Calculated properties

When the elementary step NH3* + F* → NH2* + HF* on Mo(110) is calculated with optB88-vdW//rev-vdW-DF2 (remark: the same calculation in rev-vdW-DF2 missed its lab check), the activation barrier with respect to the separately adsorbed reactants is 1.02 eV. We ran optB88-vdW//rev-vdW-DF2 on the elementary step CH3C(C)C(CH2)(CH3)O* + O* → CH3C(C)C(CH)(CH3)O* + OH* on Ru(0001) (remark: the same calculation in rev-vdW-DF2 missed its lab check) and found that its activation barrier with respect to the separately adsorbed reactants is 1.67 eV.